Computed values

Calculations on a (111) slab of AlRu (space group Pm-3m) (15.5 Å slab cleaved between layers 0.86 Å apart to expose Ru and Al on opposite faces, positions optimized in the 1×1 cell, ruthenium lying 2.44 Å below the highest atom of the aluminum face) with r²SCAN (remark: r2SCAN probably overstates the clean faces' magnetism) yield an outward displacement from the bulk site of -0.03 Å, a lateral displacement from the bulk site of 0.00 Å, a Bader charge of -2.16 e, a shortest Ru-Al distance of 2.439 Å and an atomic magnetic moment of 0.00 μB.
Calculations on a step-edge kink (close-packed B step with triangular microfacets) on the (111) facet of Cu (space group Fm-3m) (Cu atom with coordination number 6 (cutoff 3.03 Å) on the unreconstructed (17 19 9) vicinal surface, kink spacing 11.4 Å, terrace width 7.3 Å) with PBEsol yield an outward displacement from the bulk site (normal to the vicinal surface) of -0.16 Å, a mean change in its bond lengths from the bulk of -2.9 % and a centre of its occupied d states (relative to the Fermi level) of -2.33 eV.
Calculations on the A-B-A-B sequence of close-packed steps on the (0001)-oriented surface of Ru (space group P6$_{3}$/mmc) (unreconstructed monatomic steps, vicinal (01-16) surface, terrace width 7.0 Å, averaged over the two alternating steps and over Ru atoms with coordination number 9 (cutoff 3.15 Å)) with PBEsol yield an outward displacement from the bulk site (normal to the vicinal surface) of -0.07 Å, a mean change in its bond lengths from the bulk of -1.4 % and a centre of its occupied d states (relative to the Fermi level) of -2.84 eV.
Calculations on the step along [1-10] on the (110) surface of WSi2 (C11b structure, unreconstructed, one layer high, from the vicinal (3 3 -2) surface with terraces 11.7 Å wide, lowest-energy edge termination in PBEsol at midway chemical potentials, whose least coordinated atom is Si with 5 neighbours, with 1 more Si atom per period than the crystal and its terraces would have, mean over the Si atoms with 8 neighbours within 3.13 Å) with PBEsol yield an outward displacement from the bulk site (normal to the vicinal surface) of 0.04 Å and a mean change in its bond lengths from the bulk of 0.4 %.
Calculations on a (112) slab of MoSi$_{2}$ (space group I4/mmm) (C11b, 15.7 Å slab model, p(1×1), relaxed, layer spacing d = 0.67 Å at the cleavage plane, both terminations Si, Si lying 1.91 Å under the highest surface atom) with r²SCAN yield an outward displacement from the bulk site of 0.10 Å, a lateral displacement from the bulk site of 0.03 Å, a Bader charge of 0.02 e and a shortest Si-Mo distance of 2.484 Å.
Calculations on the type-B close-packed step edge with a triangular microfacet on the N-terminated (111) face of TiN (space group Fm-3m) (1 ML step without reconstruction, from vicinal (553) (w$_{terrace}$ = 11.2 Å), 2nd most stable step-edge termination at mid-range μ in PBEsol, CN_min = 2 (N), ΔN_N = +0.33 per period referenced to bulk and terraces, at the 4-coordinate N site, neighbour cutoff 2.53 Å) with PBEsol yield an outward displacement from the bulk site (normal to the vicinal surface) of -0.19 Å and a mean change in its bond lengths from the bulk of -4.9 %.
Calculations on a step-edge kink (close-packed B step with triangular microfacets) on the (111) facet of Rh (space group Fm-3m) (Rh atom with coordination number 8 (cutoff 3.20 Å) on the unreconstructed (13 15 7) vicinal surface, kink spacing 9.3 Å, terrace width 7.7 Å) with PBEsol yield an outward displacement from the bulk site (normal to the vicinal surface) of -0.09 Å, a mean change in its bond lengths from the bulk of -1.3 % and a centre of its occupied d states (relative to the Fermi level) of -2.47 eV.
Calculations on the step along [001] on the (110) surface of NiAl (space group Pm-3m) (unreconstructed, one layer high, from the vicinal (210) surface with terraces 6.1 Å wide, lowest-energy edge termination in PBEsol at midway chemical potentials, whose least coordinated atom is Al with 8 neighbours, with 0.5 more Al atoms per period than the crystal and its terraces would have, for the Ni atom with 10 neighbours within 2.98 Å) with PBEsol yield an outward displacement from the bulk site (normal to the vicinal surface) of -0.14 Å, a mean change in its bond lengths from the bulk of -2.4 % and a centre of its occupied d states (relative to the Fermi level) of -2.12 eV.